Task: estimate the r2SCAN on HSE06 geometries result for the Sn–B complex (Sn_Si–B_Si) in low quartz (SiO₂) (defect charge 0, electron spin 1/2, point symmetry ~C1).
Answer: total spin population on the B atoms -0.02 electrons, total spin population on the O atoms 1.02 electrons, total spin population on the Si atoms 0.00 electrons and total spin population on the Sn atoms 0.00 electrons